DFT results

- bare Ge(100), with buckled dimers (p(2×2)), O atom (bonded to H and C) of intact adsorbed HCOOH, coverage 0.78 per nm²: r2SCAN+rVV10 bond length O-H 1.01 Å, bond length O-C 1.29 Å, height above the adsorbate-free surface's top heavy atom 2.0 Å
- a-Ta₂O₅, reaction Ta-O + HF → Ta-F + H-O of one molecule with one Ta-O bond, one representative bond, d(Ta–O) = 1.9 Å, forming ∠Ta–O–Ta = 125° and 140°, attacked Ta bound to 6 O, leaving O to 3 Ta: r2SCAN+rVV10 (remark: a learned potential made the glass; the molecule splits at another bond first; the attacked bond doesn't fully break) zero-point correction to the reaction energy (from the free gas and the empty glass) 0.13 eV
- o-hafnium oxide [Pca2₁, orthorhombic], migration of the H interstitial, path: the lowest for long-range travel along one line, charge +1: DD-r2SCAN (remark: a rival form or path lies close; not checked against measurements) lowest principal value of the saddle's elastic dipole less the ground state's orientation average (positive if it expands the crystal) -2.0 eV, middle principal value of the saddle's elastic dipole less the ground state's orientation average (positive if it expands the crystal) -1.7 eV, highest principal value of the saddle's elastic dipole less the ground state's orientation average (positive if it expands the crystal) 5.5 eV
- Hf₀.₅Zr₀.₅O₂/SiO₂ on a (001)-oriented silicon substrate, Si atom (bonded to 4 O at 1.62 to 1.64 Å; 1.8 Å into the amorphous SiO2 from the Si/SiO2 interface at the channel's upper face) in a stack: HSE06 ΔSCF (remark: atoms' shifts narrowly missed their lab check; one small model of the interface; the frozen core made Si's shifts 12% too large in test molecules; includes this model's interface dipole) core-level Si 2p binding-energy shift (relative to the mean line inside the Si) 3.70 eV
- hydroxylated low-cristobalite SiO₂(101) with 4.9 non-geminal silanols per nm², etch step (*O)2(*S)SiF + HCl(g) → (*O)(*S)SiClF + *OH (HCl breaking the Si-O back bond; S in place of one of the site's O neighbours), in-plane supercell area: 1.63 nm2: transition-state theory on RPBE//r2SCAN+rVV10 (remark: r2SCAN+rVV10 missed its lab check on barriers) log10 of the rate of crossing the barrier in s⁻¹ (from the gas at 1 Torr, per free site, 25 °C) -24.7, log10 of the rate of crossing the barrier in s⁻¹ (from the gas at 1 Torr, per free site, 250 °C) -13.1, log10 of the rate of crossing the barrier in s⁻¹ (from the gas at 1 Torr, per free site, 600 °C) -6.8
- pristine Cu(100), full inhibitor layer of (dimethylamino)trimethylsilane (bound by SiMe3(NMe2) → SiC5H14N* + ½ H2), 1.01 nm² slab cell, inhibitor loading 2.0 molecules/nm²: r2SCAN+rVV10 (remark: the full layer is unfavourable at 200 °C and 100 Pa) work function 3.19 eV
- δ-Ni₂Si(100) slab (cell axes b < a < c) with Ni termination and a CH₂CHCH₂ adsorbate layer, periodic surface cell of 1.05 square nanometres: rev-vdW-DF2 (remark: a forced packing, past saturation) work function (7.6 per nm²) 4.20 eV, mean Bader charge per adsorbate (7.6 per nm²) -0.32 e
- PZT 50/50 [R3m, rhombohedral], Hf_Pb, at the 3a Wyckoff position with 9 O nearest neighbours, average distance 2.77 Å: DFT-r2SCAN distance from the Hf atom to its nearest neighbour, O (charge +2) 1.96 Å, displacement of the Hf atom from the lattice site (charge +2) 0.71 Å, distance from the Hf atom to its nearest neighbour, O (charge +1) 1.99 Å, displacement of the Hf atom from the lattice site (charge +1) 0.72 Å